Within DFT-PBEsol, tetragonal AlCuCoW (P4mm) (+2% uniaxial strain along [100], other dimensions held) is found to have a mean density of states in a window of roughly ±0.2 eV centred on EF of 0.582 states/eV per atom, a Fermi-surface average of vF of 3.508 10⁵ m/s, a strain-induced change in total energy of 4.724 meV atom⁻¹ and a uniaxial stress (+ tensile, − compressive) of 6.030 GPa.